Simulation summary

r2SCAN on HSE06 geometries predicts that a substitutional aluminum impurity at the zinc site paired with a substitutional silver impurity at the zinc site in wurtzite OZn (charge +1, spin 1/2, about C1 symmetry, nucleus: O with 3 Zn at 1.97 to 1.99 Å and 1 Ag at 2.12 Å, 2.12 Å from the atom with the most spin) (remark: in a test radical the isotropic part was over 25% off the all-electron value) has a ¹⁷O A_iso of -52.5 MHz and an axial component of the ¹⁷O hyperfine tensor, (A∥ − A_iso)/2 of -37.5 MHz.